Calculated properties

rev-vdW-DF2 gives solid Mo(C5H8N2)(CO)5 (C5H8N2 has SMILES Cn1[c-][n+](C)cc1) (molecular crystal, space group Cc, 4 formula units per primitive cell, hypothetical packing copied from the Cr analogue) (remark: this method missed its lab check on differences between like compounds) a change in zero-point energy on sublimation of -5.0 kJ/mol.